Computed values

InGaZnO4 (space group P2/m), Si on Ga's site next to interstitial F, with its cations ordered, net spin 1 μB at charge +1 and 0 μB at charge 0, in a metastable form at charge 0
functional: HISS + one-dimensional multiphonon theory with HSE06 coupling
remark: the same atoms are lower as another defect; one vibration describes it poorly; other routes probably dominate; such values missed their lab check badly, and real capture can be far faster
direct multiphonon-emission cross section for conduction-band electron capture at 300 K, q = +1: 4.1e-17 cm²

bixbyite In2O3 (space group Ia-3), F on O's site next to a vacancy of In, on the In site with 6 O neighbours at a mean 2.19 Å, net spin 2 μB at charge +2 and 1 μB at charge +1
functional: HISS + one-dimensional multiphonon theory with HSE06 coupling
remark: the same atoms are lower as another defect; the host also self-traps holes; the repulsion is overstated; such values missed their lab check badly, and real capture can be far faster
direct multiphonon hole capture cross-section at 300 K, charge state +1: 4.3e-21 cm²

cuprite cuprous oxide, Cl on the O site, spin-polarized, total moment 1 μB at charge state 0 and 0 μB at charge state -1, not the lowest-energy structure but a metastable one at charge state 0
functional: HISS + one-dimensional multiphonon theory with HSE06 coupling
remark: it has rearranged away from the named sites; one charge is never the lowest (negative U); one vibration describes it poorly; from an extrapolated curve; other routes probably dominate; such values missed their lab check badly, and real capture can be far faster
direct multiphonon hole capture cross-section at 300 K, charge state -1: 4.2e-18 cm²

monoclinic hafnium oxide (space group P2<sub>1</sub>/c), complex of Al on the Hf site and Al on the Hf site, spin state with total moment 2 μB for defect charge +2 and 1 μB for defect charge +1
functional: HISS + one-dimensional multiphonon theory with HSE06 coupling
remark: the same atoms are lower as another defect; the host also self-traps holes; from an extrapolated curve; such values missed their lab check badly, and real capture can be far faster
direct multiphonon hole capture cross-section at 300 K, charge state +1: 4.2e-18 cm²

β-silicon nitride, complex of an interstitial H atom and a Si-site vacancy, spin-polarized, total moment 0 μB at charge state -1 and 1 μB at charge state -2, not the lowest-energy structure but a metastable one at charge state -2
functional: HSE06 + one-dimensional multiphonon theory
remark: a lower electronic state was found; one charge is never the lowest (negative U); one vibration describes it poorly; near or past the s-wave limit, so it only shows fast capture; such values missed their lab check badly, and real capture can be far faster
direct multiphonon hole capture cross-section at 300 K, charge state -2: 1.6e-13 cm²
direct multiphonon hole capture cross-section at 150 K, charge state -2: 3.2e-13 cm²
direct multiphonon hole capture cross-section at 450 K, charge state -2: 1.1e-13 cm²
C<sub>p</sub> (300 K, direct multiphonon capture, defect charge q = -2 before capture): 1.9e-06 cm³/s
E<sub>a</sub>(σ<sub>p</sub>) near 300 K, q = -2 before capture: -0.03 eV

zinc oxide, Se on the O site, spin state with total moment 1 μB for defect charge +1 and 0 μB for defect charge 0
functional: HISS + one-dimensional multiphonon theory with HSE06 coupling
remark: from an extrapolated curve; such values missed their lab check badly, and real capture can be far faster
direct multiphonon hole capture cross-section at 300 K, charge state 0: 6.6e-15 cm²

monoclinic zirconia (space group P2<sub>1</sub>/c), Sc on the Zr site, spin state with total moment 1 μB for defect charge 0 and 0 μB for defect charge -1
functional: r2SCAN + one-dimensional multiphonon theory with HSE06 coupling
remark: the same atoms are lower as another defect; depends on the cell's size; the host also self-traps holes; from an extrapolated curve; near or past the s-wave limit, so it only shows fast capture; such values missed their lab check badly, and real capture can be far faster
direct multiphonon hole capture cross-section at 300 K, charge state -1: 4.9e-14 cm²

silicon, complex of a substitutional Se dopant and a substitutional S dopant, spin state with total moment 1 μB for defect charge +1 and 0 μB for defect charge 0
functional: r2SCAN + one-dimensional multiphonon theory with HSE06 coupling
remark: depends on the cell's size; from an extrapolated curve; other routes probably dominate; such values missed their lab check badly, and real capture can be far faster
direct multiphonon-emission cross section for conduction-band electron capture at 300 K, q = +1: 3.6e-15 cm²

gallium nitride, complex of a N-site vacancy and P on the N site, spin-polarized, total moment 0 μB at charge state +1 and 1 μB at charge state 0, not the lowest-energy structure but a metastable one at charge state +1
functional: DD-r2SCAN + one-dimensional multiphonon theory with HSE06 coupling
remark: from an extrapolated curve; other routes probably dominate; such values missed their lab check badly, and real capture can be far faster
direct multiphonon-emission cross section for conduction-band electron capture at 300 K, q = +1: 2.2e-14 cm²

CuAu-I ordered In<sub>0.5</sub>Ga<sub>0.5</sub>As, Re on the Ga site, spin state with total moment 1 μB for defect charge +1 and 0 μB for defect charge 0
functional: r2SCAN + one-dimensional multiphonon theory with HSE06 coupling
remark: one charge would lose its carrier to a band; other routes probably dominate; such values missed their lab check badly, and real capture can be far faster
direct multiphonon-emission cross section for conduction-band electron capture at 300 K, q = +1: 2.9e-21 cm²
direct multiphonon hole capture cross-section at 300 K, charge state 0: 2.4e-20 cm²

cubic Y2O3 (space group Ia-3), Bi on Y's site, on the Y site with 6 O neighbours at a mean 2.28 Å, net spin 1 μB at charge -3 and 0 μB at charge -4
functional: HISS + one-dimensional multiphonon theory with HSE06 coupling
remark: one charge is never the lowest (negative U); it has rearranged away from the named sites; the same atoms are lower as another defect; the repulsion is overstated; such values missed their lab check badly, and real capture can be far faster
direct multiphonon-emission cross section for conduction-band electron capture at 300 K, q = -3: 1.2e-23 cm²

β-silicon carbide, W on the Si site, spin state with total moment 1 μB for defect charge +1 and 2 μB for defect charge 0
functional: DD-r2SCAN + one-dimensional multiphonon theory with HSE06 coupling
remark: other routes probably dominate; such values missed their lab check badly, and real capture can be far faster
direct multiphonon-emission cross section for conduction-band electron capture at 300 K, q = +1: 4.3e-20 cm²

c-boron nitride, interstitial H atom, spin state with total moment 0 μB for defect charge +1 and 1 μB for defect charge 0
functional: HSE06 + one-dimensional multiphonon theory
remark: from an extrapolated curve; such values missed their lab check badly, and real capture can be far faster
direct multiphonon-emission cross section for conduction-band electron capture at 300 K, q = +1: 1.7e-14 cm²
direct multiphonon-emission cross section for conduction-band electron capture at 150 K, q = +1: 3.2e-14 cm²
direct multiphonon-emission cross section for conduction-band electron capture at 450 K, q = +1: 1.4e-14 cm²
nonradiative electron capture coefficient at 300 K, direct multiphonon emission, for a center initially in charge state +1: 3.2e-07 cm³/s
thermal activation energy of σ<sub>n</sub> near 300 K, electron capture at q = +1: -0.02 eV

gallium arsenide, interstitial W atom, spin state with total moment 2 μB for defect charge +2 and 1 μB for defect charge +1
functional: r2SCAN + one-dimensional multiphonon theory with HSE06 coupling
remark: from an extrapolated curve; such values missed their lab check badly, and real capture can be far faster
direct multiphonon hole capture cross-section at 300 K, charge state +1: 4.1e-16 cm²

cubic diamond (carbon), substitutional N dopant, spin state with total moment 0 μB for defect charge +1 and 1 μB for defect charge 0
functional: HISS + one-dimensional multiphonon theory with HSE06 coupling
remark: the carrier changes its orbital on the way; from an extrapolated curve; other routes probably dominate; near or past the s-wave limit, so it only shows fast capture; such values missed their lab check badly, and real capture can be far faster
direct multiphonon-emission cross section for conduction-band electron capture at 300 K, q = +1: 1.6e-13 cm²

HfZrO4 (space group Pc), Sc on Hf's site next to interstitial H, net spin 0 μB at charge 0 and 1 μB at charge -1
functional: r2SCAN + one-dimensional multiphonon theory with HSE06 coupling
remark: one charge is never the lowest (negative U); one charge would lose its carrier to a band; from an extrapolated curve; such values missed their lab check badly, and real capture can be far faster
direct multiphonon-emission cross section for conduction-band electron capture at 300 K, q = 0: 1.1e-18 cm²

zinc blende Si<sub>0.5</sub>Ge<sub>0.5</sub>, complex of a Ge-site vacancy and P on the Si site, ordered alloy, total magnetic moment 0 μB for q = -1 and 1 μB for q = -2
functional: HSE06 + one-dimensional multiphonon theory
remark: the same atoms are lower as another defect; such values missed their lab check badly, and real capture can be far faster
direct multiphonon-emission cross section for conduction-band electron capture at 300 K, q = -1: 7.3e-17 cm²
direct multiphonon-emission cross section for conduction-band electron capture at 150 K, q = -1: 3.1e-17 cm²
direct multiphonon-emission cross section for conduction-band electron capture at 450 K, q = -1: 9.5e-17 cm²
nonradiative electron capture coefficient at 300 K, direct multiphonon emission, for a center initially in charge state -1: 1.5e-09 cm³/s
thermal activation energy of σ<sub>n</sub> near 300 K, electron capture at q = -1: 0.02 eV

anatase titanium dioxide (space group I4<sub>1</sub>/amd), Cr on the Ti site, spin state with total moment 2 μB for defect charge 0 and 3 μB for defect charge -1
functional: HSE06 + one-dimensional multiphonon theory
remark: the carrier changes its orbital on the way; other routes probably dominate; such values missed their lab check badly, and real capture can be far faster
direct multiphonon-emission cross section for conduction-band electron capture at 300 K, q = 0: 2.1e-20 cm²
direct multiphonon-emission cross section for conduction-band electron capture at 150 K, q = 0: 2e-20 cm²
direct multiphonon-emission cross section for conduction-band electron capture at 450 K, q = 0: 2.6e-20 cm²
nonradiative electron capture coefficient at 300 K, direct multiphonon emission, for a center initially in charge state 0: 2.6e-13 cm³/s
thermal activation energy of σ<sub>n</sub> near 300 K, electron capture at q = 0: 0.01 eV

aluminum nitride, C on the Al site, spin state with total moment 0 μB for defect charge +1 and 1 μB for defect charge 0
functional: r2SCAN + one-dimensional multiphonon theory with HSE06 coupling
remark: one vibration describes it poorly; the carrier changes its orbital on the way; from an extrapolated curve; near or past the s-wave limit, so it only shows fast capture; such values missed their lab check badly, and real capture can be far faster
direct multiphonon-emission cross section for conduction-band electron capture at 300 K, q = +1: 2e-13 cm²

α-alumina, Pt on the Al site, spin state with total moment 2 μB for defect charge -1 and 1 μB for defect charge -2
functional: HISS + one-dimensional multiphonon theory with HSE06 coupling
remark: one charge is never the lowest (negative U); from an extrapolated curve; other routes probably dominate; such values missed their lab check badly, and real capture can be far faster
direct multiphonon-emission cross section for conduction-band electron capture at 300 K, q = -1: 4.8e-19 cm²

α-quartz silica, complex of an interstitial H atom and F on the O site, spin state with total moment 1 μB for defect charge -1 and 0 μB for defect charge -2
functional: DD-r2SCAN + one-dimensional multiphonon theory with HSE06 coupling
remark: it has rearranged away from the named sites; one charge is never the lowest (negative U); the pair isn't bound at some charges; one vibration describes it poorly; the repulsion is overstated; such values missed their lab check badly, and real capture can be far faster
direct multiphonon-emission cross section for conduction-band electron capture at 300 K, q = -1: 1.3e-18 cm²

indium phosphide, In interstitial, spin state with total moment 1 μB for defect charge +2 and 0 μB for defect charge +1
functional: HSE06 + one-dimensional multiphonon theory
remark: other routes probably dominate; such values missed their lab check badly, and real capture can be far faster
direct multiphonon-emission cross section for conduction-band electron capture at 300 K, q = +2: 4.6e-16 cm²
direct multiphonon-emission cross section for conduction-band electron capture at 150 K, q = +2: 1.4e-16 cm²
direct multiphonon-emission cross section for conduction-band electron capture at 450 K, q = +2: 1.1e-15 cm²
nonradiative electron capture coefficient at 300 K, direct multiphonon emission, for a center initially in charge state +2: 1.9e-08 cm³/s
thermal activation energy of σ<sub>n</sub> near 300 K, electron capture at q = +2: 0.06 eV
direct multiphonon hole capture cross-section at 300 K, charge state +1: 4.4e-24 cm²

tetragonal strontium titanate (space group I4/mcm), Co on the Ti site, spin-polarized, total moment 3 μB at charge state 0 and 4 μB at charge state -1, not the lowest-energy structure but a metastable one at charge state 0
functional: DD-r2SCAN + one-dimensional multiphonon theory with HSE06 coupling
remark: depends on the cell's size; may include a distortion of the host itself; such values missed their lab check badly, and real capture can be far faster
direct multiphonon-emission cross section for conduction-band electron capture at 300 K, q = 0: 4e-22 cm²

hexagonal lanthanum oxide, Hf on the La site, spin-polarized, total moment 1 μB at charge state 0 and 0 μB at charge state -1, not the lowest-energy structure but a metastable one at charge state 0
functional: HSE06 + one-dimensional multiphonon theory
remark: one charge is never the lowest (negative U); near or past the s-wave limit, so it only shows fast capture; such values missed their lab check badly, and real capture can be far faster
direct multiphonon-emission cross section for conduction-band electron capture at 300 K, q = 0: 1.7e-14 cm²
direct multiphonon-emission cross section for conduction-band electron capture at 150 K, q = 0: 2.2e-14 cm²
direct multiphonon-emission cross section for conduction-band electron capture at 450 K, q = 0: 1.4e-14 cm²
nonradiative electron capture coefficient at 300 K, direct multiphonon emission, for a center initially in charge state 0: 1.9e-07 cm³/s
thermal activation energy of σ<sub>n</sub> near 300 K, electron capture at q = 0: -0.01 eV

aluminum arsenide, antisite Al on the As sublattice, spin state with total moment 0 μB for defect charge +4 and 1 μB for defect charge +3
functional: HSE06 + one-dimensional multiphonon theory
remark: one charge is never the lowest (negative U); the repulsion is overstated; such values missed their lab check badly, and real capture can be far faster
direct multiphonon hole capture cross-section at 300 K, charge state +3: 4.1e-20 cm²
direct multiphonon hole capture cross-section at 150 K, charge state +3: 5.2e-22 cm²
direct multiphonon hole capture cross-section at 450 K, charge state +3: 2.5e-19 cm²
C<sub>p</sub> (300 K, direct multiphonon capture, defect charge q = +3 before capture): 5e-13 cm³/s
E<sub>a</sub>(σ<sub>p</sub>) near 300 K, q = +3 before capture: 0.13 eV

fluorite calcium fluoride, La on the Ca site, spin state with total moment 0 μB for defect charge +1 and 1 μB for defect charge 0
functional: HISS + one-dimensional multiphonon theory with HSE06 coupling
remark: from an extrapolated curve; near or past the s-wave limit, so it only shows fast capture; such values missed their lab check badly, and real capture can be far faster
direct multiphonon-emission cross section for conduction-band electron capture at 300 K, q = +1: 1.2e-13 cm²

argutite (germanium dioxide), Y on the Ge site, spin state with total moment 2 μB for defect charge +1 and 1 μB for defect charge 0
functional: DD-r2SCAN + one-dimensional multiphonon theory with HSE06 coupling
remark: from an extrapolated curve; such values missed their lab check badly, and real capture can be far faster
direct multiphonon hole capture cross-section at 300 K, charge state 0: 7.9e-15 cm²

cubic Sc2O3 (space group Ia-3), vacancy of Sc, on the Sc site with 6 O neighbours at a mean 2.12 Å, net spin 1 μB at charge 0 and 0 μB at charge -1
functional: HSE06 + one-dimensional multiphonon theory
remark: one charge is never the lowest (negative U); from an extrapolated curve; near or past the s-wave limit, so it only shows fast capture; such values missed their lab check badly, and real capture can be far faster
direct multiphonon hole capture cross-section at 300 K, charge state -1: 2.1e-14 cm²
direct multiphonon hole capture cross-section at 150 K, charge state -1: 3.3e-14 cm²
direct multiphonon hole capture cross-section at 450 K, charge state -1: 1.8e-14 cm²
C<sub>p</sub> (300 K, direct multiphonon capture, defect charge q = -1 before capture): 9.4e-08 cm³/s
E<sub>a</sub>(σ<sub>p</sub>) near 300 K, q = -1 before capture: -0.01 eV